First-principles data

Formula	System	Method	Remark	0 K thermochemical limit for the reaction [eV]
O atom elimination from Mo(O)HCl upon gas-phase electron capture to leave the MoHCl⁻ anion	-	r2SCAN-D4//ωB97X-D3(BJ)	not checked against measurements	4.97
gas-phase electron-impact dissociative ionization HN$_{3}$ + e⁻ → H⁺ + NNN + 2e⁻	parent molecule: hydrazoic acid	PBE0-D3(BJ)//ωB97X-D3(BJ)	-	17.33
IrO$_{2}$Br + Br⁻ channel of DEA to gaseous IrO$_{2}$Br$_{2}$	-	CCSD(T)//ωB97X-D3(BJ)	not checked against measurements; some of this molecule's thresholds have a large triples correction	-2.56
gas-phase dissociative ionization e⁻ + CuCp(PMe3) → CuCp + PMe3⁺ + 2 e⁻	-	ωB97M-V//ωB97X-D3(BJ)	not checked against measurements	9.92